DFT results

According to r2SCAN meta-GGA, MgZn5Se6 in Cm has a low-frequency dielectric constant of 9.0. According to DFT (PBEsol), Na2HgCl4 in Cmmm has a low-frequency dielectric constant of 6.8. According to r2SCAN meta-GGA, Li5PS in P4/mmm (+0.8% uniaxial strain along [001]) has a low-frequency dielectric constant of 14.9. According to r2SCAN+D3(BJ), wurtzite BeO in P63mc (+2% uniaxial strain along [1-100]) has a low-frequency dielectric constant of 7.0. Measurements on unstrained BeO (P63mc) find a static permittivity of 6.5 (298 K). At the DFT (PBEsol) level, Ba2ZnO2Cl2 in C2/m shows a low-frequency dielectric constant of 12.3. According to DFT (PBEsol), SrBiPO6 in P312 has a low-frequency dielectric constant of 12.5. According to DFT (PBEsol), SrCdH2O2F2 in Pm has a low-frequency dielectric constant of 8.5. At the DFT (PBEsol) level, Ag2B2SeTe3 in C2 (+3% biaxial strain in the (001) plane, other dimensions held) (remark: doubtful) shows a low-frequency dielectric constant of 13.1. At the r2SCAN meta-GGA level, 10H-SiC in P3m1 (at 16 GPa) shows a low-frequency dielectric constant of 9.7. As measured, SiC (α, P63mc) at ambient pressure has a static permittivity of 9.7 (298 K). At the DFT (PBEsol) level, Na2PdO3 in C2/m shows a low-frequency dielectric constant of 11.3. At the r2SCAN meta-GGA level, LuBiO3 in R-3 (at 6 GPa) shows a low-frequency dielectric constant of 24.6. According to DFT (PBEsol), Rb2AuAs in Cmcm (remark: doubtful) has a low-frequency dielectric constant of 12.7. At the r2SCAN+D3(BJ)-ATM level, Cs2BiOF5 in I4mm (on the lattice of Cs2VOF5) shows a low-frequency dielectric constant of 4.9. According to r2SCAN+D3(BJ)-ATM, Be2CdZnS4 in P3m1 has a low-frequency dielectric constant of 8.2. According to DFT (PBEsol), Cs2MgH4 in I4/mmm (-1.2% biaxial strain in the (100) plane) has a low-frequency dielectric constant of 8.8. At the DFT (PBEsol) level, CsKBrI in R3m (+1% uniaxial strain along [0001]) shows a low-frequency dielectric constant of 5.7.